DFT results

Crystal, Space group, Case, Method, Remark, Result
Si, -, "substitutional Sc, net spin moment: 0 μB for charge +1, 1 μB for charge 0, metastable defect configuration for charge +1", DFT-r2SCAN, "one charge would lose its carrier to a band; such barriers missed their lab check, and real ones can be far lower", classical hole capture barrier at charge 0 from the configuration coordinate diagram 0.11 eV; Marcus activation energy for hole capture by the defect in charge state 0 0.11 eV
baddeleyite-type HfO2, -, "Se-for-O substitution, at the O site with 4 Hf neighbors (average distance 2.20 Å), spin moment 0 μB in the +6 charge state and 1 μB in the +5 charge state, with the +6 charge state in a metastable structure", HISS, "it has rearranged away from the named sites; one charge is never the lowest (negative U); an unsure charge correction; the carrier changes its orbital on the way; one vibration describes it poorly; the host also self-traps holes; such barriers missed their lab check, and real ones can be far lower", classical hole capture barrier at charge +5 from the configuration coordinate diagram 0.37 eV; Marcus activation energy for hole capture by the defect in charge state +5 0.27 eV
α-quartz SiO2, P3_221, "interstitial K atom, spin magnetic moments of 0 and 1 μB in charge states +1 and 0, respectively", DFT-r2SCAN, "one charge is never the lowest (negative U); one vibration describes it poorly; such barriers missed their lab check, and real ones can be far lower", classical hole capture barrier at charge 0 from the configuration coordinate diagram 2.03 eV
beta-Si3N4, -, "Ge-for-N substitution, at the N site with 3 Si neighbors (average distance 1.73 Å), spin moment 1 μB in the 0 charge state and 0 μB in the -1 charge state, with the -1 charge state in a metastable structure", DFT-r2SCAN, "one charge is never the lowest (negative U); such barriers missed their lab check, and real ones can be far lower", "electron capture barrier Eb (classical, CCD, initial charge state q = 0) 0.18 eV; ΔEb for e⁻ capture (Marcus), initial charge state 0 0.18 eV"